With r2SCAN+rVV10, we obtain for a single Ni atom adsorbed on Ta(110) at a biaxial strain of −1.5% a nearest Ta neighbor distance in the transition-state geometry of the most favorable hop of 2.37 angstrom, a vertical distance above the clean surface's outermost atom at the saddle of the minimum-barrier hop of 1.80 angstrom, a q_Bader(TS), lowest-barrier hop of -0.61 e and an adatom spin moment magnitude (Hirshfeld) at the lowest-barrier hopping saddle point of 0.00 Bohr magnetons.